{"compound": "low-cristobalite SiO2(101) (single-silanol coverage: 4.9 nm⁻²)", "system": "band of the O-H stretch of hydrogen-bonded OH bonded to Si (one mode per cell) at the reacting site before the step O-HfCl3* + HCOOH → O-HfCl2(O2CH)* + HCl (earlier: HfCl4 binds at O-H and loses Cl as HCl), 1.6 nm² surface cell", "method": "r2SCAN+rVV10", "remark": "such values missed their lab check in r2SCAN+rVV10; rough for a hydrogen-bonded group", "Morse-corrected vibrational frequency [cm^-1]": 3417}